Simulation summary

CoSi2, open step along [11-2] on the (111) surface, fluorite structure, unreconstructed, terrace ending in a whole Si-Co-Si layer, one layer high, from the vicinal (597) surface with terraces 13.2 Å wide, lowest-energy edge termination in PBEsol at midway chemical potentials, whose least coordinated atom is Si with 5 neighbours, with 1 more Si atom per period than the crystal and its terraces would have; PBEsol (remark: rough, as it depends on the slab's thickness; such dipoles came out smaller than the few measured ones); step dipole per period along the edge (positive values lower the work function) 0.259 D
W (wolfram) (space group No. 229), [0-11] step (for a miscut toward (100)) on the (211) surface, unreconstructed, one layer high, from the vicinal (411) surface with terraces 4.6 Å wide; RPBE on rescaled PBEsol geometries (remark: such dipoles came out smaller than the few measured ones); step dipole per period along the edge (positive values lower the work function) 0.171 D